First-principles data

HSE06 on r2SCAN geometries predicts that an H atom (neighbours Ga at 1.62 Å (which has 4 O), Ga at 1.90 Å (5 O); nearest O at 2.44 and 2.44 Å) at interstitial H (charge -1; as H on metal; nearest metals Ga at 1.6 Å, Ga at 1.9 Å, Ga at 2.9 Å, Ga at 3.0 Å and Ga at 3.4 Å) in am-Ga2O3 (remark: such values missed their lab check, which had only other elements; a learned potential made the glass; usually not the lowest form at this charge; includes a lasting rearrangement of the glass) has a C_Q (e²qQ/h) of ²H of 0.085 MHz and an electric field gradient asymmetry parameter of 0.11.